Calculated properties

[MACE-MPA-0 (machine-learned potential)] FeCuRbTe2 (No. 119) (remark: not the ground state): elastic constant C44 = 12.76 GPa, Poisson's ratio (Hill average) = 0.255, longitudinal speed of sound in a polycrystal = 2.834 km/s, transverse speed of sound in a polycrystal = 1.624 km/s, elastic Debye temperature = 176.0 K
[MACE-MPA-0 (machine-learned potential)] Na2TaBiO6 (R3): elastic constant C44 = 39.03 GPa, Poisson's ratio (Hill average) = 0.295, longitudinal speed of sound in a polycrystal = 5.235 km/s, transverse speed of sound in a polycrystal = 2.821 km/s, elastic Debye temperature = 398.2 K
[PET-MAD-S 1.6 (machine-learned potential)] AuPd2W (No. 166): elastic constant C44 = 38.67 GPa, Poisson's ratio (Hill average) = 0.366, longitudinal speed of sound in a polycrystal = 3.868 km/s, transverse speed of sound in a polycrystal = 1.778 km/s, elastic Debye temperature = 237.9 K
[PET-OMAD-S (machine-learned potential)] Cu4RhSc5 (No. 123): elastic constant C44 = 55.79 GPa, Poisson's ratio (Hill average) = 0.313, longitudinal speed of sound in a polycrystal = 5.130 km/s, transverse speed of sound in a polycrystal = 2.678 km/s, elastic Debye temperature = 350.8 K
[MACE-MPA-0 (machine-learned potential)] Ru5TaSi4 (No. 123): elastic constant C44 = 76.64 GPa, Poisson's ratio (Hill average) = 0.336, longitudinal speed of sound in a polycrystal = 6.532 km/s, transverse speed of sound in a polycrystal = 3.249 km/s, elastic Debye temperature = 457.9 K
[MACE-MPA-0 (machine-learned potential)] Ir2FeW (No. 123): elastic constant C44 = 199.7 GPa, Poisson's ratio (Hill average) = 0.243, longitudinal speed of sound in a polycrystal = 5.545 km/s, transverse speed of sound in a polycrystal = 3.231 km/s, elastic Debye temperature = 443.3 K
[PET-OMat-S+D3(BJ) (machine-learned potential)] Ca4N2ClI (R-3m): elastic constant C44 = 34.42 GPa, Poisson's ratio (Hill average) = 0.217, longitudinal speed of sound in a polycrystal = 5.598 km/s, transverse speed of sound in a polycrystal = 3.364 km/s, elastic Debye temperature = 405.6 K
[PET-MAD-S 1.6 (machine-learned potential)] HgCd6S3Te4 (No. 160): elastic constant C44 = 12.17 GPa, Poisson's ratio (Hill average) = 0.359, longitudinal speed of sound in a polycrystal = 3.319 km/s, transverse speed of sound in a polycrystal = 1.555 km/s, elastic Debye temperature = 166.4 K